{"formula": "Si2CN4 (silicon carbodiimide nitride)", "sg": "Aea2, No. 41", "case": "Nb incorporated on the Si sublattice", "xc": "r²SCAN", "remark": "the spin is unsure", "Nb local moment for q = -2 (PAW sphere) [Bohr magnetons]": 0.69}